Simulation summary

| formula | space group | system | theory | result |
|---|---|---|---|---|
| Sb₂Te₃ | R3̄m | -1% biaxial strain in the (0001) plane | PBE+D3(BJ) | energy relative to the unstrained structure 1.447 meV per atom; average in-plane stress (tensile positive) -0.733 GPa |
| Ca2FeIn2O6 | C2/m | - | DFT-r2SCAN | largest local magnetic moment (spin contribution) 3.910 μ_B |
| Sn₂InCuO₆ | Pmm2 | +2.4% uniaxial strain along [001] | AM05 | net spin moment 0.03 Bohr magnetons per atom |
| NiPtGe₂ | Pmc2₁ | -3% uniaxial strain along [001] | DFT-PBEsol | density of states within about 0.2 eV of the Fermi energy 0.308 states/eV per atom; energy relative to the unstrained structure 6.416 meV per atom; uniaxial tensile stress (negative in compression) -4.777 GPa |